Calculated properties

orthorhombic Al1 As2 Ga2 P1 (Imm2, #44); PET-OMat-S (machine-learned potential); E_form -0.41 eV/atom
HfTiNi2 (R-3m), (11-20) surface, 8.3 Å film; LDA (remark: doubtful: it includes the strain energy of another functional's geometry); surface energy γ 2.18 J m-2
orthorhombic Nb1 Pd2(010) surface (Immm, #71), thickness t = 11.7 Å; GGA-PBEsol; surface energy γ 2.66 J m-2
Ba3NiO4 (R-3c), As substituting for Ni, 1 in 4; r²SCAN+rVV10; calculated largest eigenvalue gap in the neighborhood of the Fermi level 1.095 eV; calculated electronic gap between occupied and empty levels 0.000 eV
rock-salt indium arsenide, neutral indium-on-arsenic antisite, 32-atom supercell, In-rich conditions; HSE06 (remark: doubtful: it includes the strain energy of another functional's geometry); formation energy -0.12 eV
tetragonal Cs1 Li1 Mn1 Te2 (I-4m2, #119); sX-LDA (remark: not the ground state); calculated largest eigenvalue gap in the neighborhood of the Fermi level 2.359 eV; calculated electronic gap between occupied and empty levels 2.359 eV; maximum site-projected spin moment 4.705 μB
tetragonal Bi1 Sb2 Sc4 (I-42d, #122); GGA-PBEsol; electronic DOS in a window of about ±0.4 eV centered on the Fermi energy 0.959 states/eV per atom
orthorhombic Ga2 Hf5 Sb1 (Fmmm, #69), neutral gallium vacancy, 32-atom supercell, referenced to the pure elements; N12 (remark: doubtful: it includes the strain energy of another functional's geometry); formation energy 3.00 eV
As2Sb2TeSe2 (Pm); mBEEF (remark: doubtful: it includes the strain energy of another functional's geometry); mixing energy relative to As2Sb2Te3 and As2Sb2Se3 in the R-3m structure 10.20 meV per atom
Cs2AuCdO (P21/m), (010) surface, 9.7 Å film; GGA-PBEsol; ionization potential (IP) 2.55 eV
WRuO4 (Cmmm), (100) surface, 10.2 Å film; GGA-PBEsol; surface energy γ 1.73 J m-2
Rb2K2ZnP2 (R3m); GGA-PBEsol; mass density 2.530 g/cm3; avg. NN distance rNN 2.856 angstrom; lattice parameter along the a axis 5.706 angstrom; cell parameter along the c axis 26.29 angstrom; mean K–neighbor distance (9 nearest neighbors) 3.641 angstrom; mean Rb–neighbor distance (9 nearest neighbors) 3.639 angstrom